DFT results

The (100) surface of W2Mo (I4/mmm) (11.0 Å film) was studied in PBEsol, where its specific surface energy equals 4.11 J/m^2.
Within EAM (force field), the (110) facet of tetragonal Co1 Fe2 Ni1 Pt2 (No. 99) (d$_{slab}$ = 7.5 Å) is found to have a specific surface energy of 2.43 J/m^2.